Computed values

low-density a-InGaZnO4 (ρ = 5.53 g/cm³), In atom (neighbours O at 2.11, 2.14, 2.18 and 2.24 Å; H at 1.85 Å; nearest metal Zn at 2.82 Å; 1.85 Å from the defect) at an O vacancy holding one H (charge 0; as H on metal; the missing O was bonded to 2 In and 1 Ga; nearest metals In at 1.7 Å, In at 2.1 Å, Ga at 2.9 Å, Zn at 3.0 Å and Ga at 3.1 Å) by HSE06 on r2SCAN geometries (remark: a learned potential made the glass; it may ionize in a larger cell; this form is never the stable one in HSE06) -> local s spin magnetization inside the PAW sphere 0.002 electrons, on-site p spin magnetisation within the PAW radius 0.022 electrons, d-orbital spin population in the atom's PAW sphere 0.013 electrons